Computed values

RPBE + defect scattering theory run on Al1 Mo3 (space group Pm-3n, cubic), Si_Al (remark: not checked against measurements) finished: Δρ0/c in the dilute limit = 1.17 μΩ cm per at.%
ωB97X-D3(BJ) run on gaseous MoO(OH), name: hydroxooxomolybdenum finished: harmonic frequency ω_1 (of 6 modes, lowest first) = 177 cm^-1, harmonic frequency ω_2 (of 6 modes, lowest first) = 448 cm^-1, harmonic frequency ω_3 (of 6 modes, lowest first) = 540 cm^-1, harmonic frequency ω_4 (of 6 modes, lowest first) = 712 cm^-1, harmonic frequency ω_5 (of 6 modes, lowest first) = 1046 cm^-1, harmonic frequency ω_6 (of 6 modes, lowest first) = 3955 cm^-1
harmonic transition-state theory on optB88-vdW//rev-vdW-DF2 run on surface reaction cyclo[CH2CH2CH2CH2CH](ads) → cyclo[CH2CH2CH2CHCH](ads) + H(ads) on Rh(211) (remark: the same calculation in rev-vdW-DF2 missed its lab check on barriers) finished: log10 of the rate constant of the forward reaction in s⁻¹ at 200 °C = 12.9, log10 of the rate constant of the forward reaction in s⁻¹ at 300 °C = 12.9, log10 of the rate constant of the forward reaction in s⁻¹ at 400 °C = 13.0, log10 of the reverse rate coefficient in s⁻¹ per surface site at 300 °C, for unit coverages of the reacting species = 7.2
RPBE//rev-vdW-DF2 run on step in which adsorbed CH3CH and adsorbed O react to give adsorbed CH3C and adsorbed OH on W(110) (remark: not checked against measurements) finished: reaction energy at infinite separation of the adsorbed species = 0.23 eV
binary-encounter-Bethe (BEB) theory on Hartree-Fock orbitals with an ωB97M-V threshold run on gaseous IrCp(N2), name: (cyclopentadienyl)(dinitrogen)iridium (remark: not checked against measurements; Hartree-Fock's electronic state may differ from DFT's) finished: total electron ionization cross section at 8 eV = 0.299 Å², total electron ionization cross section at 10 eV = 0.996 Å², total electron ionization cross section at 12 eV = 2.23 Å², total electron ionization cross section at 15 eV = 4.21 Å², total electron ionization cross section at 20 eV = 7.91 Å², total electron ionization cross section at 30 eV = 13.7 Å²
hybrid DFT (HSE06) run on InGaZnO4 (IGZO) (space group P2/m, monoclinic), nearest-neighbor N_O–N_O pair, ordered cation sublattice, most stable configuration taken separately for each charge state (remark: the supercell may bias an open shell's anisotropy; not checked against measurements) finished: dE_f/dε_∥ ((001) biaxial strain, tension positive, charge state +1, EF = E_VBM) = 106 meV/%, slope of defect formation energy vs. tensile strain, uniaxial stress along [100], charge +1, Fermi level at the valence band edge = -29 meV/%
ωB97M-V//ωB97X-D3(BJ) run on polar dissociation of an isolated CF3CF2CH3 molecule to CH3CF2CF2⁺ and F⁻ by electron impact, parent molecule: 1,1,1,2,2-pentafluoropropane (remark: not checked against measurements) finished: thermochemical onset at 0 K = 10.53 eV
ωB97M-V//r2SCAN+rVV10 run on amorphous Al2O3 with 7.2 OH per nm², inhibitor layer of isopropanol (bound by iPrOH + OH* → C3H7O* + H2O), 1.11 nm² cell (remark: r2SCAN+rVV10 missed its lab check on layers' densities and losses; one patch of a glass that a learned potential made; the slab has a lower form) finished: ΔE_rxn per added molecule, 0 → 0.9 nm⁻² = -0.35 eV, ΔE_rxn per added molecule, 0.9 → 1.8 nm⁻² = -0.24 eV, ΔE_rxn per added molecule, 1.8 → 2.7 nm⁻² = -0.29 eV, ΔE_rxn per added molecule, 2.7 → 3.6 nm⁻² = -0.18 eV, ΔE_rxn per added molecule, 3.6 → 4.5 nm⁻² = 0.26 eV
optB88-vdW//rev-vdW-DF2 run on reaction Al(CH3)3Cl* + Cu* → Al(CH3)2Cl* + Cu(CH3)* on Cu(111) (remark: the same calculation in rev-vdW-DF2 missed its lab check; the saddle is only one stage's, and another may be higher; DFT didn't follow the whole path) finished: ETS − EIS, with the reactants adsorbed separately as the initial state = 0.02 eV
transition-state theory on HSE06-D3(BJ)//r2SCAN+rVV10 run on amorphous SiO2 with 4.1 OH per nm², reaction O-[C3H9Si]* + WCl5 → O-WCl4* + [C3H9Si]Cl at a full inhibitor layer of (dimethylamino)trimethylsilane (bound by SiMe3(NMe2) + H* → SiC3H9* + C2H7N; 2.8 per nm²), 1.45 nm² cell, gas at 10 Pa (remark: not checked against measurements; one patch of a glass that a learned potential made; the slab has a lower form; with estimated vibrations) finished: Arrhenius activation energy of the reaction from the adsorbed state at 400 °C = 2.01 eV, log10 k_fwd (k_fwd in s⁻¹, adsorbed reactant) at 400 °C = -2.5, log10 of the reverse rate constant in s⁻¹ at 400 °C = 5.6, lg of the reactive collision probability at the surface at 400 °C = -14.8
DFT (r2SCAN) run on TaC (tantalum carbide) (space group Fm-3m, cubic), vacancy-mediated copper diffusion, Ta-site substitutional–vacancy pair, vacancy also on the Ta site (remark: not checked against measurements; activation energies built on it missed their lab check) finished: Em (3D) = 4.05 eV, E_saddle,max (solute hops) − E_min (solute–vacancy pair) = 0.22 eV
r2SCAN+rVV10 run on a free-standing (0001) film of 4 cation layers cut from hexagonal (P-3m1) La2O3, indexed on a 3.9 × 3.9 × 6.1 Å cell, 2×2 cell, with 7 H2O taken up on each face per 53 Å² cell (remark: not checked against measurements; the film left that phase as it relaxed, and what it became depends on the search; the phase may yet survive in DFT) finished: ECN of cation layer 1 from each surface, averaged over the two sides = 6.9, ECN of cation layer 2 from each surface, averaged over the two sides = 6.4